DFT results

r²SCAN on HSE06 geometries predicts that a substitutional Ru impurity at the Al site in wurtzite aluminum nitride (charge -2, spin 3/2, about C3v symmetry, nucleus: Al with 4 N at 1.82 to 1.93 Å, 2.91 Å from the atom with the most spin, mean of 3 alike) (remark: the isotropic part lacks core polarization) has an isotropic ²⁷Al hyperfine coupling a of 3.05 MHz and an axial ²⁷Al hyperfine coupling b (A∥ = a + 2b) of 0.63 MHz.

PBEsol on HSE06 geometries gives a substitutional Au impurity at the Al site in α-alumina (charge 0, spin 1, about C3 symmetry, nucleus: Al with 6 O at 1.82 to 1.99 Å, 3.25 Å from the atom with the most spin, mean of 3 alike) (remark: the isotropic part lacks core polarization) an isotropic ²⁷Al hyperfine coupling a of -1.85 MHz and an axial ²⁷Al hyperfine coupling b (A∥ = a + 2b) of 0.37 MHz.